Computed values

| formula | space group | system | method | result |
|---|---|---|---|---|
| Nb3Rh | Fm-3m | (110) surface, 6.8 Å film | r2SCAN+SOC | work function 4.50 eV |
| Zn₃Pd₂Sc₃ | P6̄2m, #189 | neutral interstitial zinc, 24-atom simulation cell, with respect to the elemental phases | r2SCAN | formation energy -0.71 eV |
| Ni₄SrP₂ | - | (001)-oriented film, approximately 9 Å thick, indexed in the ordered unit cell, with Ba on the outermost Sr sites | r2SCAN | density of states within about 0.2 eV of the Fermi level 0.836 states/eV per atom |
| NiPdCu4Si2 | Cmmm | - | r2SCAN | computed band gap 0.00 eV |